Simulation summary

rhombohedral RbLaSe2 (space group R-3m, No. 166) (using the RbLaS2 cell parameters) was studied in DFT (r2SCAN), where its second-order elastic constant C$_{13}$ equals 41.98 GPa, its second-order elastic constant C$_{33}$ equals 76.33 GPa, its second-order elastic constant C$_{44}$ equals 34.32 GPa, its VRH Poisson's ratio equals 0.301, its polycrystalline longitudinal sound velocity equals 4.158 km/s and its shear sound speed (polycrystalline) equals 2.218 km/s.
Within MEAM (force field), Ni$_{8}$W (space group I4/mmm, No. 139) (uniaxial strain ∥ [100]: -1.2%) is found to have an atomic volume of 11.3 Å3/atom.
post-aragonite SrCO$_{3}$ was studied in MACE-MPA-0 (machine-learned potential), where its softest optical mode frequency at q = 0 (negative if unstable) equals -83.71 cm-1.
Within rev-vdW-DF2, H$_{4}$CuO$_{2}$Cl$_{2}$ (space group Pmna, No. 53) (pressure: 7.5 GPa) is found to have a largest atomic spin magnetic moment of 0.588 Bohr magnetons.
Within PET-OMat-S (machine-learned potential), Zn$_{3}$Hg$_{4}$Se$_{2}$Te$_{5}$ (space group R3m, No. 160) is found to have an atomic volume of 32.0 Å3/atom.
Sc$_{6}$C (space group P$\bar{3}$1m, No. 162) was studied in DFT (r2SCAN), where its second-order elastic constant C$_{33}$ equals 131.1 GPa, its second-order elastic constant C$_{44}$ equals 15.80 GPa, its VRH Poisson's ratio equals 0.320, its polycrystalline longitudinal sound velocity equals 5.536 km/s, its shear sound speed (polycrystalline) equals 2.846 km/s and its θ$_{D}$ from the mean sound velocity equals 336.9 K.
Within r²SCAN+rVV10, SnTiS$_{4}$ (space group P2/m, No. 10) is found to have a D(E) averaged from about 0.2 eV below to about 0.2 eV above E$_{F}$ of 0.091 states/eV per atom.
Within PET-OMat-S (machine-learned potential), CdHg$_{3}$S$_{4}$ (space group P$\bar{4}$3m, No. 215) is found to have an E$_{f}$ of -0.25 eV per atom.
Within RPA@r²SCAN, AlNi$_{2}$In (space group P4/mmm, No. 123) is found to have an E$_{f}$ of -0.38 eV per atom.
Within MACE-MPA-0 (machine-learned potential), TiFeLaBaO$_{6}$ (space group I$\bar{4}$, No. 82) (remark: not the ground state) is found to have a softest optical mode frequency at q = 0 (negative if unstable) of -85.57 cm-1.
Within hybrid DFT (HSE06), Ga2Sb2Te5Se (space group P1) (on the lattice of Ga2Al2Te5Se) is found to have a calculated min. direct gap of 1.144 eV.
GaBN$_{2}$ (space group Aem2, No. 39) was studied in rSCAN, where its conduction-band effective mass equals 0.52 m₀.
CrAsSe (space group Pca21) (spins parallel) was studied in DFT-PBEsol, where its unit-cell edge length a equals 6.023 Å, its lattice constant b equals 6.044 Å, its lattice parameter c equals 6.016 Å, its density equals 6.245 g cm⁻³ and its mean nearest-neighbour distance equals 2.473 Å.
Within WC, Ag2GeS3 (space group P1) (remark: doubtful: it includes the strain energy of another functional's geometry) is found to have an E$_{f}$ of -0.10 eV per atom. In experiments on Ag2GeS3 (Cmc21), the formation enthalpy is -198 kJ/mol (298 K, EMF).
SnSr$_{3}$Se (space group Pm$\bar{3}$m, No. 221) was studied in DFT (r2SCAN), where its density equals 3.926 g cm⁻³, its mean nearest-neighbour distance equals 3.139 Å, its unit-cell edge length a equals 5.797 Å and its mean distance between the selenium site and the 6 closest atoms equals 2.899 Å.
ZnPt$_{4}$Fe (space group P4/mmm, No. 123) was studied in DFT (r2SCAN), where its D(E) averaged from about 0.2 eV below to about 0.2 eV above E$_{F}$ equals 0.506 states/eV per atom, its spin polarisation in the vicinity of the Fermi level equals -31.38 % and its largest atomic spin magnetic moment equals 3.264 Bohr magnetons.